With r2SCAN + T-matrix and Boltzmann transport, we obtain for the C_{i} defect in wurtzite AlN (direction-averaged, defect charge +2, carrier-phonon scattering not included) (remark: this method missed its lab check on dopants that give free carriers; the defect's scattering is probably a little low) a defect concentration for a 10% reduction in lattice thermal conductivity at 300 K of 2.4e+18 cm^-3 and a defect concentration for a 50% reduction in lattice thermal conductivity at 300 K of 3.6e+19 cm^-3. With HSE, we obtain for wurtzite GaN with Mg on 12.5% of the cation sites and compensating vacancies on 4.17% of the N sites (stress-free, one quasi-random Ga42Mg6N46 cell, single domain) (remark: not checked against measurements) an elastic stiffness constant C11 of 305 GPa, an elastic stiffness constant C12 of 119 GPa, an elastic stiffness constant C13 of 93 GPa, an elastic stiffness constant C33 of 321 GPa and an elastic stiffness constant C44 of 83 GPa. With PBEsol + Landauer transport, we obtain for the bcc Mo(110)/TaN(111)/bcc Mo(110) junction with 11 atomic layers of Ta-terminated rock-salt TaN (stacking sequence from the bottom, 6:5:6 surface-cell match, coherency strain at most 0.9%, relative azimuthal rotation of close-packed rows between neighbours 19° then 19°) (remark: the same calculation in r2SCAN missed its lab check on sharp joins of pure metals; an idealized interface) an area-specific resistance of 2.55 fΩ m², a mean probability of electron backscattering at the interface of 75.7 % and an areal Landauer conductance of 0.2970 ×10¹⁵ S/m². Calculations on the gas-phase dissociative ionization e⁻ + SiHMe(OEt)2 → SiHMe(OEt) + OEt⁺ (rearranged) + 2 e⁻ with CCSD(T)//ωB97X-D3(BJ) (remark: not checked against measurements) yield a thermodynamic threshold (T = 0 K) of 11.50 eV. Calculations on an antiparallel bilayer of SnSe2 sliding from AbC AcB to AbC BaC stacking (sites lettered from the bottom, anions in capitals) with rev-vdW-DF2 (remark: the same calculation in r2SCAN+rVV10 missed its lab check; sensitive to the choice of valence shells) yield a shear domain wall width (Frenkel-Kontorova model) of 2.99 nm. Calculations on an O atom (bonded to 3 In and 1 Ga; 2.92 Å from the defect) at an O vacancy holding two H (charge 0; as two H on metals; the missing O was bonded to 1 In and 2 Ga; nearest metals Ga at 1.9 Å, Ga at 2.0 Å, In at 2.2 Å, In at 3.2 Å and Ga at 3.2 Å) in amorphous In-Ga oxide (In:Ga = 1:1) with r²SCAN (remark: such values missed their lab check; a learned potential made the glass) yield a ¹⁷O quadrupolar coupling constant C_Q of 2.79 MHz and an EFG tensor asymmetry of 0.41. With harmonic transition-state theory on optB88-vdW//rev-vdW-DF2, we obtain for C2H5(ads) → C2H4(ads) + H(ads) on the Ru(0001) surface (remark: the same calculation in rev-vdW-DF2 missed its lab check on barriers) a log₁₀ of the forward rate constant kf (s⁻¹) at 200 °C of 10.4, a log₁₀ of the forward rate constant kf (s⁻¹) at 300 °C of 10.8, a log₁₀ of the forward rate constant kf (s⁻¹) at 400 °C of 11.1 and a log10(k_rev/s⁻¹) at 300 °C, per site at unit coverages of 7.3. Calculations on the reaction O-H* + SiMe3(NMe2) → O-SiMe3* + HNMe2 (SiMe3(NMe2) = (dimethylamino)trimethylsilane) on hydroxylated w-ZnO(0001) with 5.6 bridging OH nm⁻² (surface cell area 1.08 nm², p = 10 Pa) with transition-state theory on HSE06-D3(BJ)//r2SCAN+rVV10 (remark: r2SCAN+rVV10 missed its lab check on sticking probabilities; a lower path may exist; includes a rearrangement of the surface; the polar slab has an unscreened field; with estimated vibrations) yield a log10 of the rate constant from the adsorbed state in s⁻¹ at 250 °C of 3.5. Calculations on the surface reaction SiH4_ads → SiH3_ads + H_ads on Mo(110) with 2.9 × 10¹⁴ cm⁻² of preadsorbed (CH3)3CN (1.75 nm² surface supercell) with r2SCAN+rVV10//rev-vdW-DF2 (remark: the same calculation in rev-vdW-DF2 missed its lab check on clean surfaces' barriers) yield a transition-state energy referenced to the vapour-phase reactant of -2.49 eV. With r2SCAN+rVV10//rev-vdW-DF2, we obtain for the reaction NH3* + O* → NH2* + OH* on the Al/Co-terminated CoAl(110) surface (remark: the same calculation in rev-vdW-DF2 missed its lab check; a lower minimum lies just before the saddle; the slab's lower magnetic state isn't used) a reaction barrier referenced to the separately adsorbed reactants of 0.92 eV. With r²SCAN, we obtain for an O atom (bonded to 3 In; 3.63 Å from the defect) at an O vacancy (charge 0; the missing O was bonded to 4 In; nearest metals In at 1.7 Å, In at 1.9 Å, In at 2.4 Å, In at 2.7 Å and In at 3.5 Å) in In-Ga-Zn oxide (amorphous, 4:1:1 metal atomic ratio) (remark: not checked against measurements; a learned potential made the glass; with the core hole its sign may differ) an initial-state O 1s binding energy relative to the average for oxygen in the defect-free film of 0.52 eV and an initial-state contribution to the O 1s binding energy shift, referenced to the same atom with no defect present of 0.29 eV. With r2SCAN ΔSCF, we obtain for interstitial O next to interstitial O in bixbyite In2O3 (Ia-3) (charge 0, atom: O with 1 O at 1.49 Å and 2 In at 2.09 to 2.18 Å, part of the defect) (remark: such values missed their lab check) an O 1s BE shift vs. pristine crystal of 1.64 eV, an initial-state term of ΔEB(O 1s) (defective minus perfect crystal) of 1.08 eV and a final-state contribution to the O 1s core-level shift relative to the perfect crystal of 0.56 eV. Calculations on the reaction HF(g) → F(surface) + 1/2 H2(g) on Al(110) + 26.7 F/nm² (adsorbed on the bare surface) (surface unit cell of 0.90 nm²) with rev-vdW-DF2//r2SCAN+rVV10 (remark: r2SCAN+rVV10 missed its lab check; a rebuilt layer, which a real surface needn't reach) yield an avg. reaction energy, zero to current coverage of -1.98 eV. Calculations on Ge on In's site in free-standing monolayer InSe with HSE (remark: such sites, shapes and spins missed their lab check) yield a μ_spin, net, at charge -1 of 0.0 μ_B, a nearest-neighbour Ge–Se distance in charge state -1 of 2.55 Å and a q_Bader(Ge), charge state -1 of 0.55 e. With HSE, we obtain for the F_{i} defect in monoclinic ZrO2 (P21/c) (net spin moment: 1 μB for charge 0, 0 μB for charge -1, metastable defect configuration for charge 0) (remark: from an extrapolated curve; such barriers missed their lab check, and real ones can be far lower) a Marcus activation energy for electron capture by the defect in charge state 0 of 1.08 eV. Calculations on the elementary step CH3NCH2* + * → CH3NCH* + H* on Mo3Si(110) with Si termination with optB88-vdW//rev-vdW-DF2 (remark: the same calculation in rev-vdW-DF2 missed its lab check) yield an energy barrier for the surface reaction from the adsorbed initial state of 0.79 eV and a transition-state energy referenced to the vapour-phase reactant of -0.87 eV. With GGA-PBEsol, we obtain for randomly distributed substitutional V on Al sites in VAl3 (I4/mmm) (D022 structure, 6.2 per 100 lattice sites, or 8% of the Al sites, begun with parallel moments) a typical V–V NN distance of 2.69 Å, a typical distance d(V–Al) to the closest Al atom of 2.63 Å and a typical Al–Al NN distance of 2.65 Å. Calculations on the reaction [C2H3O2]* + MoCl5 → Cl* + [C2H3O2]MoCl4 at a full inhibitor layer of acetic acid (bound by AcOH + OH* → C2H3O2* + H2O; 3.4 per nm²) on amorphous SiO2 surface with an OH density of 4.1 nm⁻² (1.45 nm² surface unit cell) with r2SCAN+rVV10 (remark: not checked against measurements; one patch of a glass that a learned potential made; the slab has a lower form) yield a ΔE, separated reactants → adsorbed products of -0.93 eV and a ΔE_rxn (separated reactants → separated products) of -0.11 eV. With ωB97X-D3(BJ), we obtain for the initial complex of Co(CH2CHCH2)(CO)3 with Al(CH3)2Cl on the gas-phase ligand-exchange pathway to CoCl(CO)3 + Al(CH2CHCH2)(CH3)2 (singlet spin state) an entropy minus the summed entropies of the isolated reactants, all at 1 bar and 298 K of -192.4 J/(mol K), an additional inter-reactant Co–Al bond distance of 2.78 Å, a Mayer bond order (MBO) of the additional Co–Al bond linking the reactants of 0.24 and a sum of Hirshfeld charges on the atoms of the first reactant of 0.29 e. With r2SCAN+rVV10, we obtain for CN at an sulfur site in freestanding monolayer 2H-WS2 a ground-state charge for electron chemical potential at midgap of 0.00 e. With HSE06 on r2SCAN geometries, we obtain for an O atom (neighbours Zn at 1.87 Å (which has 3 O), Zn at 1.93 Å (3 O), Zn at 2.00 Å (4 O); 3.11 Å from the defect) at an O vacancy (charge +1; the missing O was bonded to 4 Zn; nearest metals Zn at 1.9 Å, Zn at 1.9 Å, Zn at 2.0 Å, Zn at 2.1 Å and Zn at 3.5 Å) in amorphous In-Zn oxide (In:Zn = 1:5) (remark: not checked against measurements; a learned potential made the glass; it may ionize in a larger cell; this form is never the stable one in HSE06) an isotropic hyperfine interaction constant of the ¹⁷O nucleus of -60.2 MHz, a ¹⁷O hyperfine principal value (smallest in magnitude) of -49.0 MHz, a ¹⁷O hyperfine principal value (intermediate in magnitude) of -49.8 MHz and a largest-magnitude ¹⁷O A-tensor principal component of -81.7 MHz. With HISS, we obtain for the Cl_{Si} defect in c-Si (μ_tot(q = +1) = 0 μB, μ_tot(q = 0) = 1 μB) (remark: the spin is unsure; may be a broken-symmetry spin state; such values missed their lab check) a relaxation energy in charge state +1, from the equilibrium geometry of charge state 0 of 0.29 eV, a HR factor, q = +1, starting at the q = 0 geometry of 13, a ħω_eff, charge state q = +1, along the +1/0 configuration coordinate of 22 meV, a relaxation energy in charge state 0, from the equilibrium geometry of charge state +1 of 0.21 eV, a HR factor, q = 0, starting at the q = +1 geometry of 11 and a ħω_eff, charge state q = 0, along the +1/0 configuration coordinate of 19 meV. With HISS, we obtain for a Si dangling bond backed by two C and one N near the nitrided SiO₂/4H-SiC(112̄0) interface (0.7 Å into the 4H-SiC from interface 1) (remark: one site in one model; shallow levels aren't counted) a favoured charge state with the Fermi energy at the 4H-SiC VBM of 1 e and a stable charge q for a Fermi energy at the 4H-SiC conduction-band edge of -1 e. With PBE0-D3(BJ)/SMD//B3LYP-D4, we obtain for aqueous-phase Si–N bond breaking by H2SO4 in silicon nitride modeled by the Si(NH2)2F-NHSiH3 cluster (associative mechanism, 3 additional explicit waters, preformed etchant complex at 1 mol/L) (remark: this method missed its lab check; probably overstates the barrier, as another protonated group would leave first; ωB97M-V's Si-N barriers are far below those from measured etch rates) a free energy of activation ΔG_act (25 °C, max. rise from reactants or any prior minimum) of 37.6 kJ/mol and a log10 of the pseudo-first-order Eyring rate constant per bond in s⁻¹ at 25 °C and 1 mol/L preassociated etchant of 6.2. Calculations on polar orthorhombic (Pca21) HfO2 with Gd on 6.25% of the cation sites and compensating vacancies on 1.56% of the O sites ((001) thin film under +1% biaxial strain, one quasirandom Hf30Gd2O63 supercell) with r2SCAN+rVV10 yield a calculated density of 10.182 g/cm3 and an effective frequency of the polar lattice vibrations of 292 1/cm. With HSE06 ΔSCF on r2SCAN geometries, we obtain for an O atom (neighbours Zn at 1.91 Å (which has 4 O), In at 2.15 Å (5 O), In at 2.35 Å (6 O), In at 2.43 Å (6 O); 2.79 Å from the defect) at an O vacancy (charge +2; the missing O was bonded to 2 In and 2 Zn; nearest metals Zn at 1.9 Å, In at 2.2 Å, In at 2.3 Å, Zn at 2.6 Å and Ga at 3.2 Å) in In-Ga-Zn oxide (amorphous, 5:1:6 metal atomic ratio) (remark: not checked against measurements; a learned potential made the glass; without the cell's charged background, about 0.2 eV higher per unit of positive charge) a core-electron binding energy shift ΔCEBE of O 1s from the O mean in the defect-free film of -0.28 eV. Calculations on the monoanion [MnO4]⁻ in water solution (singlet tetrahedral complex) with ωB97M-V/SMD//B3LYP-D4 with no outer waters yield a Wiberg bond index for Mn–O(oxido) of 1.39. With HISS, we obtain for the N_{i} defect in β-Si3N4 (net spin moment: 1 μB for charge 0, 0 μB for charge -1, metastable defect configuration for charge -1) (remark: this method missed its lab check) a (−/0) thermodynamic transition level above the valence band edge of 3.39 eV and a (−/0) thermodynamic transition level below the conduction band edge of 3.24 eV. Calculations on interstitial B at the intrinsic stacking fault on (111) in Au (Fm-3m) (relative to its lowest site in the bulk) with PBEsol on rescaled r2SCAN geometries (VASP) (remark: not checked against measurements) yield an E_site at d = 0.0 Å from the fault center (next to 6 Au) of -0.367 eV. Calculations on dissociative electron capture by gaseous ZrCl4(PH3) to form the ZrCl4⁻ anion and neutral PH3 with PBE0-D3(BJ)//ωB97X-D3(BJ) (remark: not checked against measurements) yield a thermodynamic threshold (T = 0 K) of -1.13 eV. Calculations on the aqueous cleavage of the Si-O bond of Si(NHSiH3)2(OH)-OSiH3 (a cluster model of silicon oxynitride) by acid hydrolysis with H3O⁺ (3 further explicit waters, etchant at 1 mol/L, associative path) with ωB97M-V/SMD//B3LYP-D4 (remark: this method missed its lab check; the change with temperature is unreliable) yield a free energy of activation ΔG_act (80 °C, max. rise from reactants or any prior minimum) of 73.5 kJ/mol, a log10 of the Eyring rate constant per bond (s⁻¹) at 80 °C and 1 M etchant of 2.0, a free energy of activation ΔG_act (160 °C, max. rise from reactants or any prior minimum) of 92.4 kJ/mol and a log10 of the Eyring rate constant per bond (s⁻¹) at 160 °C and 1 M etchant of 1.8. Calculations on the band of the antisymmetric Ge-H stretch of GeH3 bonded to Ge (2 modes per cell) at the reacting site before the step GeH3* → GeH* + H2(g) (at two bonded surface atoms (Ge-GeH3 and Ge-H)) on otherwise H-covered Ge(110) (1.4 nm² cell) with GGA-PBEsol (remark: not checked against measurements) yield a per-cell infrared absorption intensity for light polarized normal to the surface of 1.7 km/mol.